formula; symmetry; case; functional; remark; binding energy of interstitial iodine to the vacancy excluding ZPE (positive for attraction) [eV]; I–vacancy binding energy (relative to interstitial I, positive for attraction, with r2SCAN ZPE correction) [eV]
platinum (Pt); #225; I–vacancy complex, I at a site neighboring 12 Pt; r²SCAN+rVV10 on rescaled r²SCAN geometries; "not checked against measurements; run without spin, though r2SCAN would give the crystal moments; the small cell strains the interstitial, raising its energy"; 5.86; 5.89